First-principles data

At the DFT-r2SCAN level, the (2 0 -1) face of monoclinic FeGe shows a γ_surf of 1.2 J/m².
At the DFT-r2SCAN level, the (0 0 1) face of SrIr2Si2 (strontium iridium silicide) (I4/mmm) shows a γ_surf of 1.1 J/m².
At the DFT-r2SCAN level, the (001) surface of Fe5Pt3 (P4/mmm) shows a γ_surf of 2.3 J/m².
According to DFT-r2SCAN, the (331) surface of Cu2HfSn (Fm-3m) has a γ_surf of 0.9 J/m².
At the DFT-r2SCAN level, the (210) surface of TiIrGe (Pnma) shows a γ_surf of 1.7 J/m².
According to DFT-r2SCAN, the (12-32) face of Mg3MoO6 (magnesium molybdenum oxide) (R-3) (remark: perhaps lowered by a distortion) has a γ_surf of 1.0 J/m².
According to r2SCAN+rVV10, the (21-30) surface of InMo3Te3 (P63/m) has a γ_surf of 0.3 J/m².
At the DFT-r2SCAN level, the (21-30) face of intermetallic MnFeGa (P6_3/mmc) shows a γ_surf of 1.8 J/m².
According to r2SCAN+rVV10, the (0 1 0) face of NaInCl4 (sodium indium chloride) (Pbcn) has a γ_surf of 0.3 J/m².
At the DFT-r2SCAN level, the (0 1 0) face of YFeSi2 (yttrium iron silicide) (P2_1/m) shows a γ_surf of 1.4 J/m².
According to r2SCAN+rVV10, the (0 1 0) face of LiGe3Te4 (Cmmm) has a γ_surf of 0.3 J/m².
According to r2SCAN+rVV10, the (0 1 0) face of PtGa3N20O56 (C2) (remark: perhaps lowered by a distortion) has a γ_surf of 0.2 J/m².